Computed values

Within ωB97M-V//r²SCAN+rVV10, the etch reaction LiF(s) + PMe3(g) → LiF(PMe3)(g) of LiF in its bulk form (space group Fm-3m) (remark: only r2SCAN+rVV10 has a lab check's verdict) is found to have an overall reaction energy per atom removed of 2.26 eV.
The reaction Hf* + 4 F* + 3 CH3OH(g) → Hf vacancy + HfF(OCH3)3(g) + 3 HF(g) at a top Hf atom (originally bonded to 6 F) on HfF4(100) (cell area 1.52 nm²) was studied in HSE06-D3(BJ)//r²SCAN+rVV10 (remark: r2SCAN+rVV10 missed its lab check on which materials etch), where its overall reaction energy per atom removed equals 4.41 eV.
The reaction Al* + 3 F* + CH4(g) → Al vacancy + AlF2(CH3)(g) + HF(g) at a top Al atom (originally bonded to 3 O and 3 F) on fluorinated alpha-Al2O3(0001), 15.3 F/nm² (cell area 1.37 nm²) was studied in HSE06-D3(BJ)//r²SCAN+rVV10 (remark: r2SCAN+rVV10 missed its lab check on which materials etch), where its overall reaction energy per atom removed equals 6.23 eV.
Within rev-vdW-DF2//r²SCAN+rVV10, the reaction Al* + 3 F* + 2 SiCl4(g) → Al vacancy + AlFCl2(g) + 2 SiFCl3(g) at a top Al atom (originally bonded to 5 F) on 5-fold site of α-AlF3(01-12) (cell area 1.92 nm²) (remark: r2SCAN+rVV10 missed its lab check on which materials etch) is found to have an overall reaction energy per atom removed of 4.28 eV.